Crystal	Symmetry	Case	Method	Remark	Result	experiment
Ag2Li	P-62m	-3.6% uniaxial strain along [1-100]	RPBE	doubtful: the k-mesh, or the interpolation on it, may be too coarse	density of states within about 0.2 eV of the Fermi level 0.257 states/eV per atom	-
WTiZnO6	Cm	+2% uniaxial strain along [100], other dimensions held	DFT (PBE)	doubtful	mean electron mass 1.57 electron masses	-
YIn3Al2N6	Cm	-	PET-OMAD-S (machine-learned potential)	without LO-TO splitting	top optical phonon 700 cm⁻¹	-
ZnSeCl	P21/m	-	PBE+D3(BJ)	-	volume 21.8 Å³ per atom	-
ScAl3N4	Pm-3m	+3% uniaxial strain along [110], other dimensions held	r2SCAN0	-	calculated band gap 4.27 eV	-
Cu2Li2TeO6	C2/m	-	SevenNet-0 (machine-learned potential)	-	energy of formation -1.19 eV per atom	-
Pd2AuAgLi2O4	Pmm2	-	DFT (PBE)	-	volume 12.9 Å³ per atom	-
cubic HfSrO3	-	at 12 GPa	DFT (PBE)	-	bulk modulus 212 GPa	-
LaCrTeO6	P-31m	-	HSE03	-	largest spin moment on one atom 2.475 μB	-
Th	Fm-3m	started as fcc	DFT-LDA	-	bulk modulus 63 GPa	bulk modulus 57.1 GPa (280 K, isothermal)
InCuSSe	Pmm2	-	r2SCAN meta-GGA	-	volume 22.8 Å³ per atom	-
Co	Fm-3m	-	DFT (PBE)	doubtful	density of states within about 0.4 eV of the Fermi level 2.295 states/eV per atom	-
ordered Sc0.75Al0.25N	P4/mmm	+2.4% uniaxial strain along [110], other dimensions held	PET-OMAD-S+D3(BJ) (machine-learned potential)	-	lowest optical phonon at the zone centre (negative if imaginary) -94.87 cm⁻¹	-
SiSn	R-3m	-	SevenNet-0 (machine-learned potential)	without LO-TO splitting	top optical phonon 405 cm⁻¹	-
TiCaO3	R3m	-	GW (G0W0 from LDA)	-	calculated band gap 4.13 eV	TiCaO3 (Pnma): band gap 3.5 eV (approximate value)
Zr3Ti5Si8	Pmm2	at 6 GPa	DFT-LDA	-	density of states within about 0.4 eV of the Fermi level 0.578 states/eV per atom	-